Simulation summary

Compound & Symmetry & System & Method & Result & observed \\
\hline
In3AgSe5 & P1 & - & r2SCAN+rVV10 & density 5.60 g/cm³; energy above competing phases 1 meV/atom; cohesive energy 3.33 eV/atom & - \\
magnesium telluride & R-3 & - & r2SCAN+rVV10 & density 3.36 g/cm³; energy above competing phases 95 meV/atom; cohesive energy 3.09 eV/atom & MgTe (hexagonal, P63mc): density 3.86 g/cm³; MgTe (phase not stated): cohesive energy 571 kJ/mol (heats of formation) \\
TaRhO4 & I41md & - & r2SCAN+rVV10 & density 8.64 g/cm³; energy above competing phases 12 meV/atom; cohesive energy 6.49 eV/atom & - \\
W2TiZrN5 & R3m & - & r2SCAN & density 10.45 g/cm³; cohesive energy 6.54 eV/atom; states at Fermi level 0.223 per eV per atom & - \\
SnZnLi2S4 & C2/m & - & r2SCAN+rVV10 & density 3.12 g/cm³; cohesive energy 3.59 eV/atom & SnZnLi2S4 (phase not stated): density 3.173 g/cm³ (calculated from X-ray cell) \\
CaHfN2 & I41/amd & - & r2SCAN & density 7.97 g/cm³; cohesive energy 6.24 eV/atom & - \\
AlGeTaO6 & P42nm & - & r2SCAN & density 6.97 g/cm³; energy above competing phases 37 meV/atom; cohesive energy 6.32 eV/atom & - \\
CeZr6Sn16TcO48 & P3 & - & r2SCAN & density 6.48 g/cm³; energy above competing phases 106 meV/atom; cohesive energy 5.53 eV/atom & - \\
VTa3Sb12O32 & P1 & - & HSEsol & density 6.95 g/cm³; energy above competing phases 30 meV/atom & - \\
ZnAg2F4 & Pbca & - & r2SCAN & density 6.29 g/cm³; energy above competing phases 21 meV/atom; cohesive energy 3.29 eV/atom & - \\
HgMgGeSiAsP3 & P1 & - & r2SCAN+rVV10 & density 4.66 g/cm³ & - \\
Al12Ga4LiAs16 & I-43m & - & r2SCAN & density 4.06 g/cm³; energy above competing phases 47 meV/atom; cohesive energy 3.63 eV/atom; states at Fermi level 0.14 per eV per atom & - \\
V2GeAs & P21/m & - & r2SCAN & density 6.49 g/cm³; energy above competing phases 103 meV/atom; cohesive energy 4.42 eV/atom; states at Fermi level 0.32 per eV per atom & - \\
SbO5As & P212121 & - & r2SCAN+rVV10 & density 4.69 g/cm³; energy above competing phases -55 meV/atom; cohesive energy 4.30 eV/atom & - \\
TaOsAlGe & P4/nmm & - & r2SCAN & density 13.04 g/cm³; energy above competing phases 142 meV/atom; cohesive energy 6.23 eV/atom; states at Fermi level 0.37 per eV per atom & - \\
Ta2ZrB4As2 & Immm & - & r2SCAN & density 8.93 g/cm³; cohesive energy 6.40 eV/atom; states at Fermi level 0.359 per eV per atom & - \\
In3Mg20Ca6H & R-3m & spin-restricted & r2SCAN & density 2.39 g/cm³; cohesive energy 2.04 eV/atom; states at Fermi level 0.425 per eV per atom & - \\
Cu5ZnSe4 & P-4 & - & r2SCAN & density 6.56 g/cm³; energy above competing phases 61 meV/atom; cohesive energy 3.36 eV/atom; states at Fermi level 0.62 per eV per atom & - \\
AuPdMn & P1 & - & r2SCAN & density 12.46 g/cm³; energy above competing phases 51 meV/atom; cohesive energy 3.94 eV/atom; states at Fermi level 0.32 per eV per atom & - \\
WMgC2 & R-3m & - & r2SCAN & density 8.89 g/cm³; cohesive energy 5.99 eV/atom; states at Fermi level 0.187 per eV per atom & - \\
ZnAl2S4 & I-4 & - & r2SCAN & density 2.82 g/cm³; energy above competing phases -23 meV/atom; cohesive energy 4.12 eV/atom & ZnAl2S4 (wurtzite, P63mc): density 2.65 g/cm³ (direct experimental density, not x-ray) \\
BeMgO2 & I-42d & - & r2SCAN & density 3.00 g/cm³; cohesive energy 5.62 eV/atom & - \\
VTiC & I-42d & - & r2SCAN & density 5.11 g/cm³; energy above competing phases 69 meV/atom; cohesive energy 6.28 eV/atom; states at Fermi level 0.44 per eV per atom & - \\
Na11Sb3S16 & P1 & - & r2SCAN & density 2.49 g/cm³; energy above competing phases 36 meV/atom; cohesive energy 3.08 eV/atom & - \\